DFT results

* monoclinic rubidium silver manganese oxide (Rb2Ag4Mn2O5) [P21/c, No. 14]: PBE+U largest local magnetic moment (spin contribution) 4.520 μ_B